DFT-r2SCAN predicts that Y3ZrCo8 (space group R3m) has a plasma frequency of 2.82 eV, a rms Fermi velocity of 2.15 ×10⁵ m/s, a resistivity times mean free path of 16.7 ×10⁻¹⁶ Ω m², a lowest plasma frequency of 2.64 eV, a highest plasma frequency of 2.91 eV and a resistivity times mean free path along best axis of 15.6 ×10⁻¹⁶ Ω m².